Simulation summary

HSE06-D3(BJ)//r2SCAN+rVV10 gives the reaction Si(nPr)Cl3 → Si(nPr)Cl2* + Cl* (Si(nPr)Cl3 = trichloro(propyl)silane) on a-HfO$_{2}$ with a surface OH coverage of 6.7 per nm² (1.19 nm² cell) (remark: r2SCAN+rVV10 missed its lab check on barriers; a lower path may exist; includes a rearrangement of the surface; one patch of a glass that a learned potential made; other bonds change too) an activation barrier (from the adsorbed state) of 0.51 eV.